Calculated properties

Within r2SCAN meta-GGA, TiPd2Zn3 [P4mm] is found to have a principal EFG component Vzz at the Ti site of 0.62 ×10²¹ V/m², a Ti-site field-gradient asymmetry parameter of 0.00, a magnitude of CQ(Ti) of 3.70 MHz and a highest ν_NQR(Ti) of 0.794 MHz.

6H-ZnSe [P63mc] was studied in r2SCAN meta-GGA, where its mean Bader effective charge QB of Zn equals 0.83 e and its mean Bader effective charge QB of Se equals -0.83 e.

Au₄Pd₃Mg [C222] was studied in r2SCAN meta-GGA, where its mean Mg Bader volume equals 5.5 Å^3, its mean Pd Bader volume equals 16.8 Å^3 and its mean Au Bader volume equals 18.7 Å^3.

Within r2SCAN meta-GGA, Mo₂WNb [P4/mmm] is found to have a C11 of 408 GPa, a C12 of 220 GPa, a C13 of 156 GPa, a C33 of 469 GPa, a C44 of 96.1 GPa and a C66 of 158 GPa.

half-Heusler AgMgAs was studied in r2SCAN meta-GGA, where its shear modulus G equals 26.8 GPa, its elastic modulus equals 71.0 GPa, its Poisson coefficient equals 0.32, its volumetric mass density equals 5.54 g/cc, its bulk modulus B equals 67.1 GPa and its universal anisotropic index equals 0.12.

ScK₃Cl₆ [P2₁/c] was studied in r²SCAN+rVV10, where its electron effective mass for density of states calculations equals 12 m_0, its effective density of states in the conduction band at 300 K equals 1.1e+21 cm⁻³, its ΔE to next CB equals 0.00 eV, its effective mass (holes) equals 5.8 m_0, its density-of-states mass md* for holes equals 5.3 m_0 and its effective density of states in the valence band at 300 K equals 3.1e+20 cm⁻³.

alpha-V₂Mg₂O₇ [P2₁/c] was studied in r2SCAN meta-GGA, where its bulk modulus B equals 102 GPa.

GaCu₂Se₃ [Cc] was studied in r2SCAN meta-GGA, where its N(EF) equals 0.47 per eV per atom.

Within r²SCAN+rVV10, C₁₅H₁₅NO₆S [P1̄] is found to have a ΔE_hull of 240 meV/atom, an E_coh per atom of 4.93 eV per atom and a volumetric mass density of 1.53 g/cc.

C₂H₆Br₃InSe [Pnma] was studied in r²SCAN+rVV10, where its mh* (∥ c) equals 1.1 m_0, its b-axis hole mass mh,b equals 8.3 m_0 and its mh* (∥ a) equals 18 m_0.

Within HSE06 hybrid DFT, AuLaBaTe₂Se [Cmcm] is found to have a computed band-gap energy of 1.48 eV.

Within r2SCAN meta-GGA, Au₇Mg₁₂Sr₂ [P6̄] is found to have a shear modulus G of 19.3 GPa, an elastic modulus of 52.3 GPa, a Poisson coefficient of 0.35, a volumetric mass density of 6.76 g/cc, a bulk modulus B of 59.9 GPa and a universal anisotropic index of 0.84.